Sr6Ag2Al (Fmmm) by r²SCAN → colour CIELAB (L*) 86, colour CIELAB (a*) -5, colour CIELAB (b*) 26, colour CIELAB (C*) 26
YOs2Si2 (I4/mmm) by r²SCAN → colour CIELAB (L*) 67, colour CIELAB (a*) 3, colour CIELAB (b*) 0.00, colour CIELAB (C*) 3
Nb4WSi3 (I4/mcm) by r²SCAN → colour CIELAB (L*) 79, colour CIELAB (a*) 2, colour CIELAB (b*) 3, colour CIELAB (C*) 3
FrPtTl (C2/m) by r²SCAN → colour CIELAB (L*) 71, colour CIELAB (a*) 1, colour CIELAB (b*) 0.00, colour CIELAB (C*) 1
Ni2Au (Fd-3m) by r²SCAN → colour CIELAB (L*) 82, colour CIELAB (a*) 1, colour CIELAB (b*) 7, colour CIELAB (C*) 7
YAu2Si2 (I4/mmm) by r²SCAN → colour CIELAB (L*) 76, colour CIELAB (a*) -2, colour CIELAB (b*) -1, colour CIELAB (C*) 2
ordered La3NSe1.5S0.5 (C2/m) by r²SCAN → colour CIELAB (L*) 39, colour CIELAB (a*) 12, colour CIELAB (b*) -19, colour CIELAB (C*) 22
VMn3Co4 (I4/mmm) by r²SCAN → colour CIELAB (L*) 82, colour CIELAB (a*) -1, colour CIELAB (b*) 3, colour CIELAB (C*) 3
La3Pd8Zn (R3m) by r²SCAN → colour CIELAB (L*) 77, colour CIELAB (a*) -2, colour CIELAB (b*) 0.00, colour CIELAB (C*) 2
La3Ni2Ir7 (R-3m) by r²SCAN → colour CIELAB (L*) 84, colour CIELAB (a*) 1, colour CIELAB (b*) 6, colour CIELAB (C*) 6
PdCuZn2 (Pmmn) by r²SCAN → colour CIELAB (L*) 86, colour CIELAB (a*) 3, colour CIELAB (b*) 17, colour CIELAB (C*) 17
YNiZnGa2 (I-4m2) by r²SCAN → colour CIELAB (L*) 70, colour CIELAB (a*) 3, colour CIELAB (b*) -4, colour CIELAB (C*) 5
Rh2TaSi (Cmcm) by r²SCAN → colour CIELAB (L*) 79, colour CIELAB (a*) 1, colour CIELAB (b*) 1, colour CIELAB (C*) 2
RhGe4P4 (P1) by r²SCAN → colour CIELAB (L*) 71, colour CIELAB (a*) -5, colour CIELAB (b*) -4, colour CIELAB (C*) 7
RhInGa2 (Cmcm) by r²SCAN → colour CIELAB (L*) 77, colour CIELAB (a*) 3, colour CIELAB (b*) -2, colour CIELAB (C*) 3
Mg2Ni4C (I4_1/amd) by r²SCAN → colour CIELAB (L*) 78, colour CIELAB (a*) -1, colour CIELAB (b*) 11, colour CIELAB (C*) 11
Ag7Zn (Fm-3m) by r²SCAN → colour CIELAB (L*) 96, colour CIELAB (a*) -5, colour CIELAB (b*) 14, colour CIELAB (C*) 15
CoRuAlGe (F-43m) by r²SCAN → colour CIELAB (L*) 75, colour CIELAB (a*) 1, colour CIELAB (b*) -1, colour CIELAB (C*) 1
CaPd6Zn5 (Cmmm) by r²SCAN → colour CIELAB (L*) 79, colour CIELAB (a*) 4, colour CIELAB (b*) 9, colour CIELAB (C*) 9
Sr2Pd2Bi3 (Cmcm) by r²SCAN+rVV10 → colour CIELAB (L*) 76, colour CIELAB (a*) 2, colour CIELAB (b*) 8, colour CIELAB (C*) 8
HfZrCTe (P-3m1) by r²SCAN → colour CIELAB (L*) 72, colour CIELAB (a*) 4, colour CIELAB (b*) 9, colour CIELAB (C*) 10
La2MgPt3Ga4 (P-4m2) by r²SCAN → colour CIELAB (L*) 77, colour CIELAB (a*) 3, colour CIELAB (b*) 2, colour CIELAB (C*) 3
Y2GeSe (I4_1/amd) by r²SCAN+rVV10 → colour CIELAB (L*) 66, colour CIELAB (a*) 1, colour CIELAB (b*) -1, colour CIELAB (C*) 1
ScMg2In5 (I4/mmm) by r²SCAN → colour CIELAB (L*) 90, colour CIELAB (a*) 0.00, colour CIELAB (b*) 3, colour CIELAB (C*) 3